First-principles data

## rhombohedral CsNa$_{2}$Sb in R3m
HSE06 results
calculated minimum direct band gap: 0.731 eV

## Zr2Si in I4/mcm, -1.2% uniaxial strain along [110]
PBEsol results
density of electronic states g(E) within roughly 0.2 eV on either side of the Fermi level: 0.561 states/eV per atom
strain energy per atom: 1.945 meV per atom
tension-positive uniaxial stress: -2.459 GPa

## orthorhombic TiCoNiCu in Pmmm
EAM (force field) results
remark: doubtful: it relaxed to a cell whose proportions differ from the given one's by over 8%
cell volume per atom: 12.6 A^3/atom

## tetragonal SrCd$_{4}$Ge$_{3}$ in P4/mmm
SevenNet-0 (machine-learned potential) results
B$_{0}$: 47 GPa